Calculations on C substituting for N (C_N) (site 6 of 6) in In2Ga3AlN6 (P3m1) (1 in 24) with DFT-PBEsol yield a substitution energy of 3.43 eV.

Calculations on a sheet of Bi2Te3 (R-3m) (3 layers) with vdW-DF-cx yield an ionisation energy of 5.02 eV. Experimentally, Bi2Te3 (R-3m) has an ionisation energy of 5.3 eV (photoemission threshold).

With GW (G0W0@PBE), we obtain for Li3AlGa2O6 (C2/m) a computed bandgap energy of 3.86 eV.

With rev-vdW-DF2, we obtain for I-copper tungsten sulfide an enthalpy of formation of -0.53 eV/atom.

With DFT-r2SCAN, we obtain for hcp gadolinium metal (P6_3/mmc) (remark: doubtful) a mean density of states in a window of roughly ±0.2 eV centred on E_F of 0.592 states/eV per atom and a spin polarisation in the vicinity of the Fermi level of 12.25 %.

With DFT-r2SCAN, we obtain for Zr5GaSn3 (P63/mcm) an enthalpy of formation of -0.73 eV/atom.

Calculations on Li2NbO2 (P-3m1) with SevenNet-0 (machine-learned potential) yield an atomic volume of 9.3 Å³ per atom.

With DFT (LDA), we obtain for the (111) surface plane of iron (Fm-3m) (11.8 Å film) (remark: doubtful) a surface energy of 3.47 J/m^2. When Fe (phase not stated) is measured, the mean surface energy is 2.1 J/m² (generally measured just below melting point).